Calculations on Al4Ga4P7As (P3m1) ([0001] axis strained uniaxially by +0.5%) with PBE+D3(BJ) yield a computed electronic band gap of 1.2 eV.
Calculations on CuCoFe2 (P2/m) with LDA (VWN) yield a computed electronic band gap of 0.0 eV.
Calculations on In2BrI (Cm) (+2% equibiaxial strain in (001)) with HSE06@PBE (remark: doubtful: the k-points may have missed a band edge, or a crossing of bands) yield a computed electronic band gap of 0.9 eV.
Calculations on o-hafnium dioxide (Pca21) (+0.75% equibiaxial strain in (001)) with DFT (PBEsol) yield a computed electronic band gap of 4.3 eV. As measured, HfO2 (phase not stated) has a band gap of 6.0 eV (gate dielectric).
With PBE0, we obtain for HgCdSTe (P3m1) (-1.5% equibiaxial strain in (0001)) (remark: doubtful: the run may have ended in a false, metastable or unconverged electronic or spin state) a computed electronic band gap of 0.7 eV.
Calculations on TiHfN2 (P4/mmm) (external pressure of 5 GPa) with WC yield a computed electronic band gap of 0.0 eV.
With DFT-LDA, we obtain for Al5V (R-3c) (+2% equibiaxial strain in (0001)) a computed electronic band gap of 0.0 eV.
Calculations on Sn3Si5 (R3m) with DFT (PBEsol) yield a computed electronic band gap of 0.0 eV.
With HSE06 hybrid DFT, we obtain for TiSiC2 (P63mc) (-4.5% uniaxial strain along [1-100]) a computed electronic band gap of 1.6 eV.
Calculations on Zn2Cd2S3Se (P3m1) ([1-100] axis strained uniaxially by +3.6%) with HSE06@PBE yield a computed electronic band gap of 1.6 eV.
Calculations on tungsten disulphide (P63/mmc) ([1-100] axis strained uniaxially by +1.5%) with HSE06@PBE yield a computed electronic band gap of 1.3 eV. Experimentally, unstrained WS2 (P63/mmc) has a band gap of 1.4 eV (indirect, bulk).
Calculations on B4N3P (P-6m2) with PBEsol+D3 yield a computed electronic band gap of 0.2 eV.